r2SCAN meta-GGA run on chalcopyrite CdSiSb2 finished: formation energy per atom = 0.0 eV atom⁻¹
r2SCAN meta-GGA run on Ag4Al in I4/m, (101) surface, film thickness 10.2 Å finished: E_vac − EF = 4.2 eV
MACE-MPA-0 (machine-learned potential) run on BaNb2O6 in C2/m finished: GH = 35.69 GPa, Young's modulus (Voigt–Reuss–Hill average) = 92.62 GPa, ν_VRH = 0.298, longitudinal wave velocity of the polycrystalline aggregate = 5.121 km s⁻¹, transverse elastic wave velocity in the polycrystal = 2.748 km s⁻¹, Debye temperature ΘD from the average sound velocity = 359.9 K
MACE-MPA-0 (machine-learned potential) run on Ga2TaNbO8 in P2 finished: ΔH_mix relative to GaTaO4 (P2/c) and GaNbO4 (P2/c) = -1.025 meV atom⁻¹
r2SCAN meta-GGA run on InGaPAs in P2221, Sb substituting for As, substitution level 1/8 finished: a-axis lattice constant = 5.797 Å, unit-cell parameter b = 5.846 Å, lattice parameter c = 5.790 Å, average distance from the impurity site to the 4 nearest atoms = 2.673 Å, ΔV/V (per-atom volumes) = 1.481 %
r2SCAN meta-GGA run on Ti4NbMo3C4 in R3m, neutral Mo on the Ti site (site 1 of 2), supercell of 24 atoms finished: electronic DOS in a window of about ±0.4 eV centered on the Fermi energy = 0.742 states/eV per atom
DFT (PBEsol) run on Hf2W2C3Si in P63/mmc, P substituting for C (next to 6 W), 16.7% P finished: electronic DOS in a window of about ±0.4 eV centered on the Fermi energy = 0.371 states/eV per atom
HSE12+SOC run on Hf2Zr2Nb3N7 in C2/m finished: electronic DOS in a window of about ±0.4 eV centered on the Fermi energy = 0.275 states/eV per atom
HSEsol run on monoclinic wolframite-type copper(II) tungstate in P2/c, (010) surface, film thickness 16.6 Å (remark: not the ground state) finished: calculated band gap Eg = 2.7 eV [expt.: bulk CuWO4 (P-1): band gap 2.25 eV]
r2SCAN meta-GGA run on chalcopyrite ZnGeAs2 in I-42d, Ta substituting for Ge, 6.25% Ta finished: a-axis lattice constant = 5.674 Å, lattice parameter c = 11.24 Å, average distance from the impurity site to the 4 nearest atoms = 2.483 Å, ΔV/V (per-atom volumes) = 0.437 %
r2SCAN meta-GGA run on TiAu8 in I4/mmm, neutral vacancy on the Au sublattice (next to 10 Au and 2 Ti), Au-rich case, periodic cell with 27 atoms finished: formation enthalpy = 0.6 eV
GW (G0W0@r2SCAN) run on PtPbBi6I12 in R-3, Cl substituting for I (2-fold site), 1 in 24 finished: calculated largest gap near EF = 1.950 eV, calculated electronic gap between occupied and empty levels = 1.950 eV
TM run on molybdenum sesquioxide in R-3c finished: calculated band gap Eg = 0.0 eV
DFT (PBEsol) run on Zr4Co in Ibam, (010) surface, film thickness 12.6 Å finished: electronic DOS in a window of about ±0.2 eV centered on the Fermi energy = 1.400 states/eV per atom
HSE06 hybrid DFT run on CaY2Ru, thin (110)-oriented layer, thickness t ≈ 10 Å (ordered-cell indices), Mg substitution at the outermost Ca sites finished: electronic DOS in a window of about ±0.2 eV centered on the Fermi energy = 0.701 states/eV per atom
r2SCAN meta-GGA run on FePt5 in P-62m, (10-10) surface, film thickness 4.1 Å finished: electronic DOS in a window of about ±0.2 eV centered on the Fermi energy = 0.896 states/eV per atom, largest atomic spin magnetic moment = 3.583 μ_B